Q: What does r2SCAN give for GePd5Sc6 (Immm)?
A: The (ρλ)_max (worst transport axis) is 14.8 ×10⁻¹⁶ Ω m².

Q: What does r2SCAN give for FeOTe (Cmmm)?
A: The ΔHf is -0.76 eV/atom.

Q: What does r2SCAN give for BiGa2Sr5 (I4/mcm) (remark: metallic, and in good metals electrons carry most of the heat)?
A: The K/G is 1.48, the compressional wave velocity is 3.38 km s⁻¹, the shear sound velocity is 2.02 km s⁻¹, the Debye-averaged speed of sound is 2.23 km s⁻¹, the Debye temperature θD is 202 K and the minimum lattice thermal conductivity is 0.38 W/mK.

Task: estimate the r2SCAN result for BaMg2Sn4 (Immm).
Answer: ε1 at 633 nm 10 and ε2 at 633 nm 25